Calculated properties

Task: estimate the r²SCAN+rVV10 result for CF3COOH(ads) on dehydrated amorphous SiO2, 1.4 free OH per 100 Å², strained Si exposed (coverage 0.69 per nm², reacted: split into C2O2F3 (on Si) and H (on O), 1 O-H bond opened) (remark: this method missed its lab check; one small patch, and a learned potential made the glass; the surface is metastable, as it has a lower form; other products may be lower).
Answer: reaction energy for chemisorption from the gas, with reaction at the surface (negative = exothermic) -2.33 eV

Task: estimate the RPBE-D3//r²SCAN+rVV10 result for acetylacetone (enol) adsorbed on bare β-Si3N4(0001) (coverage 0.67 per nm², reacted: split into C5H7O2 (on N and Si) and H (on N), 1 O-H bond opened) (remark: not checked against measurements; the surface is metastable, as it has a lower form; other products may be lower).
Answer: reaction energy for chemisorption from the gas, with reaction at the surface (negative = exothermic) -6.22 eV

Task: estimate the RPBE-D3//r²SCAN+rVV10 result for AlMe2Cl adsorbed on bare β-Ga2O3(010) (coverage 0.73 per nm², reacted: split into AlCH3Cl (on Ga and O) and CH3 (on Ga), 1 Al-C bond opened) (remark: not checked against measurements; counts from the monomer, though the vapour can be largely dimers; the surface is metastable, as it has a lower form; other products may be lower).
Answer: reaction energy for chemisorption from the gas, with reaction at the surface (negative = exothermic) -4.40 eV

Q: What does r²SCAN+rVV10 give for O3 adsorbed on Ge(100)-(2×1), with one H on each dimer atom (coverage 0.78 per nm², reacted: O3H (with H from the surface, on Ge)) (remark: not checked against measurements; other products may be lower)?
A: The reaction energy for chemisorption from the gas, with reaction at the surface (negative = exothermic) is -2.84 eV.